complex formation equilibrium C6H5N3 + [Ni(H2O)6]²⁺ ⇌ [Ni(C6H5N3)(H2O)5]²⁺ + H2O in aqueous medium, ligand, in any protonation state: benzotriazole / PBE0-D3(BJ)/SMD//B3LYP-D4 with no outer waters (remark: the same calculation in ωB97M-V/SMD missed its lab check; the method's mean absolute error on like measurements is 8.8 log units) / binding constant expressed as log10 K at 25 °C 2.5
Al3Ti in I4/mmm, free-standing 0.65 nm diameter [100] nanowire, D022 structure, 8 atoms per repeat, as Al6Ti2 / r2SCAN (remark: magnetic here, unlike the bulk, perhaps spuriously) / mean relative bond-length change Δd/d0 on relaxing the ideal bulk-truncated structure -3.1 % / maximum internuclear distance across the wire 5.4 Å
Mo single atom on free-standing 1L h-BN with a four-atom vacancy cluster (one N plus three neighbours) terminated by 6 H, one per rim atom / RPBE on r2SCAN+rVV10 geometries (remark: the same calculation in r2SCAN+rVV10 missed its lab check; a lower state that displaces an atom of the sheet isn't counted) / binding energy at the most stable site, relative to the free atom (positive = bound) -0.10 eV / energy of the most strongly bound site measured from the adatom state on the pristine sheet -0.02 eV
gas-phase reaction AlH2Br → AlBr + H2 / optB88-vdW//PBE0-D3(BJ) (remark: not checked against measurements) / ΔrH(298 K) 52.8 kJ/mol
non-crystalline In–Ga–Zn oxide with [In]:[Ga]:[Zn] = 3:1:1, In atom (bonded to 7 O; 2.36 Å from the defect) at interstitial H (charge -1; as a hydroxyl; nearest metals In at 2.4 Å, In at 2.5 Å, In at 2.9 Å, Ga at 2.9 Å and Ga at 3.3 Å) / LAK on r2SCAN geometries (remark: such values missed their lab check, which had only other elements; a learned potential made the glass; metals trap two of the electrons, and in HSE06 such forms are almost never as stable as charge +1; the sign means little, as η is near 1) / indium-115 quadrupolar coupling C_Q -263 MHz
gaseous (cyclopentadienyl)trimethoxotitanium (TiCp(OMe)3), Ti atom (bonded to 3 O and 5 C), isolated molecule / PBEsol ΔSCF on r2SCAN+rVV10 geometries (remark: its calibration, in a metal, may not carry over; less sure for a transition metal in a compound) / Ti 2p3/2 BE (vs. E_vac, one-point calibration to experiment) 461.88 eV
the gas-phase reaction [AlCl2(SMe)]2 → 2 AlCl2(SMe) / ωB97M(2)//PBE0-D3(BJ) (remark: not checked against measurements) / enthalpy of dissociation at 298 K 202.6 kJ/mol
W_Ga near the a-HfO2/a-InGa3Zn2O8 interface, 5.8 Å into the amorphous InGa3Zn2O8 from interface 1 / TASK (remark: one site in one model; shallow levels aren't counted; includes a wider rearrangement of the stack) / stable charge state at the a-InGa3Zn2O8 VBM 3 e / most stable charge state when EF lies at the CBM of a-InGa3Zn2O8 2 e